Calculated properties

When CaSm2SnC (space group P4/mmm) is calculated with r²SCAN, the ΔE_f is -0.62 eV per atom.
We ran r²SCAN on ScGaO3 (space group R-3) and found that its ΔE_f is -2.92 eV per atom.
We ran BEEF-vdW on Sc2HCl (space group P3m1) and found that its ΔE_f is -0.92 eV per atom.
We ran r²SCAN on Ba3ClF5 (space group R3m) and found that its ΔE_f is -3.93 eV per atom.
We ran r²SCAN on Ca3InP3 (space group Pnma) and found that its ΔE_f is -1.16 eV per atom.
When Sr3Ir4Sn4 (space group I-43m) is calculated with r²SCAN+rVV10, the ΔE_f is -0.58 eV per atom.
We ran PBE on LaNiBi (space group P63/mmc) and found that its ΔE_f is -0.62 eV per atom.
We ran r²SCAN on low-temperature orthorhombic lanthanum cuprate and found that its ΔE_f is -2.85 eV per atom.